First-principles data

With PBEsol, we obtain for a two-dimensional crystal of Fe₂AsCl (space group P4mm) (1 monolayer) a magnetic moment per atom of 1.18 μ_B/atom.